| crystal | space group | functional | L* | a* (CIELAB colour) | colour coordinate b* | CIELAB chroma C* |
|---|---|---|---|---|---|---|
| AuCuRhZn | Pmmm, No. 47 | r2SCAN | 78 | 1 | 3 | 4 |